{"formula": "ScAu5", "sg": "Cmmm, orthorhombic", "xc": "r2SCAN meta-GGA", "occupation n_3d per Sc atom": 1.8, "band center ε_3d − EF of occupied Sc states [eV]": -3.19, "occupation n_5d per Au atom": 9.7, "band center ε_5d − EF of occupied Au states [eV]": -4.67}